First-principles data

When Zr36Ni11PbN12 [Pmm2] is calculated with DFT (r2SCAN), the cell volume per atom is 16 A^3/atom. We ran DFT (r2SCAN) on Ag2ZnGeSe2S2 [C2] and found that its cell volume per atom is 23 A^3/atom. We ran DFT (r2SCAN) on Ca7Co8N8 [P-4m2] and found that its cell volume per atom is 15 A^3/atom. When In11IrSi12Se36 [P321] is calculated with HSE06+D3, the cell volume per atom is 23 A^3/atom. When K2SnMo2O8 [R3m] is calculated with hybrid DFT (HSE06), the cell volume per atom is 17 A^3/atom. We ran DFT (r2SCAN) on V5S8 [P3m1] and found that its cell volume per atom is 17 A^3/atom. We ran r2SCANh on NaBa24N8F23 [Cm] and found that its cell volume per atom is 23 A^3/atom. When La2GeSi3 [Imm2] is calculated with DFT (r2SCAN), the cell volume per atom is 22 A^3/atom. We ran DFT (r2SCAN) on LiBaBeO(BO3) [P31c] and found that its cell volume per atom is 12 A^3/atom. We ran r2SCAN+rVV10 on WTeO5 [P2_1] and found that its cell volume per atom is 14 A^3/atom. When Co2ReO4(OH)3 [P-3] is calculated with r2SCAN+U+rVV10, the cell volume per atom is 12 A^3/atom. When SrScZn3 [R-3m] is calculated with r2SCAN+rVV10, the cell volume per atom is 23 A^3/atom.